[DFT (PBEsol)] orthorhombic B2NiReTa in #44: cell volume per atom = 10 Å3/atom